Simulation summary

According to r2SCAN+rVV10, Cu substituting for V in A15 V3Ge in Pm-3n (1 in 24) has a density of electronic states g(E) within roughly 0.4 eV on either side of the Fermi level of 0.972 states/eV per atom.
At the HSE06 level, a neutral vacancy on the Si sublattice in Co3Si in Pm-3m, cubic (simulation box of 32 atoms) shows a density of electronic states g(E) within roughly 0.4 eV on either side of the Fermi level of 0.224 states/eV per atom, a spin polarization near the Fermi level of 12.85 % and a largest local magnetic moment (spin contribution) of 1.908 μ_B.
At the HSE06 level, a neutral Sc antisite on the Ru site in Sc3RuAl2 in P4/mmm, tetragonal (simulation box of 24 atoms) shows a density of electronic states g(E) within roughly 0.4 eV on either side of the Fermi level of 0.302 states/eV per atom.
At the LDA level, a neutral Cu vacancy (10-fold site) in CaCuO2 in Cmmm (32-atom cell) shows a density of electronic states g(E) within roughly 0.4 eV on either side of the Fermi level of 0.306 states/eV per atom.
According to PBEsol, the neutral Sc self-interstitial in Sc2NiIn in P4/mmm, tetragonal (simulation box of 32 atoms) has a density of electronic states g(E) within roughly 0.4 eV on either side of the Fermi level of 0.701 states/eV per atom.
According to vdW-DF3-opt2, a neutral vacancy on the Ge sublattice (next to 3 Si and 1 Sn) in SnGe3Si in Cm, monoclinic (simulation box of 30 atoms) has a density of electronic states g(E) within roughly 0.4 eV on either side of the Fermi level of 0.235 states/eV per atom.
At the HSE06 level, Al-site Ge in BaMgPdAl in R3m, rhombohedral (1 out of 8) shows a density of electronic states g(E) within roughly 0.4 eV on either side of the Fermi level of 0.562 states/eV per atom.
According to HISS, SrCaScAg4Ge3 in I212121, orthorhombic has a density of electronic states g(E) within roughly 0.4 eV on either side of the Fermi level of 0.336 states/eV per atom.
At the HSE06 level, Y-site Mg in Y2BiO2 in I4/mmm, tetragonal (1 out of 10) shows a density of electronic states g(E) within roughly 0.4 eV on either side of the Fermi level of 0.117 states/eV per atom.
At the PBEsol level, Cd substituting for Al (site 7 of 7) in Cu5Al11 in P4mm (4.55% Cd) shows a density of electronic states g(E) within roughly 0.4 eV on either side of the Fermi level of 0.340 states/eV per atom.
According to LDA, a neutral vacancy on the Ga sublattice in LaY2Ga6 in P-31m, trigonal (simulation box of 27 atoms) has a density of electronic states g(E) within roughly 0.4 eV on either side of the Fermi level of 0.550 states/eV per atom.
At the HSEsol level, a neutral vacancy on the Si sublattice (4-fold site) in Pt2GeSi2 in P-1, triclinic (simulation box of 30 atoms) shows a density of electronic states g(E) within roughly 0.4 eV on either side of the Fermi level of 0.263 states/eV per atom.
According to PBEsol, a neutral Ir antisite on the Ru site in RuIr3 in Pm-3m, cubic (simulation box of 32 atoms) has a density of electronic states g(E) within roughly 0.4 eV on either side of the Fermi level of 0.892 states/eV per atom.
At the HISS level, AuZn5 in P-62m, hexagonal shows a density of electronic states g(E) within roughly 0.4 eV on either side of the Fermi level of 0.139 states/eV per atom.
According to HSE06, Mn-site Fe in BaMnRhP2 in I-4m2, tetragonal (1 out of 5) has a density of electronic states g(E) within roughly 0.4 eV on either side of the Fermi level of 0.306 states/eV per atom.
At the HSE12 level, Ta4V4FeCo3 in P422, tetragonal (remark: doubtful: the cell isn't fully relaxed) shows a density of electronic states g(E) within roughly 0.4 eV on either side of the Fermi level of 0.583 states/eV per atom and a ΔE_mix vs. P4/nbm TaVCo and P4/nbm TaVFe of 3.721 meV atom⁻¹.